Calculated properties

[transition-state theory on rev-vdW-DF2//r2SCAN+rVV10 (no better than guessing on published processes)] bare Cu(111) versus β-Si3N4(0001) with 6.0 Si-H and 6.0 NH per nm², initial uptake of (cyclopentadienyl)tris(dimethylamido)hafnium with no inhibitor, precursor partial pressure 10 Pa (remark: this method missed its lab check on sticking probabilities; first steps on ideal surfaces, not a film's selectivity; this approach missed its lab check on selectivity; uptake on Cu(111) may be too high): base-10 logarithm of the ratio of the uptake rate on Cu(111) to that on H-terminated Si3N4 at 150 °C = 21.2, base-10 logarithm of the ratio of the uptake rate on Cu(111) to that on H-terminated Si3N4 at 250 °C = 17.7, base-10 logarithm of the ratio of the uptake rate on Cu(111) to that on H-terminated Si3N4 at 350 °C = 15.3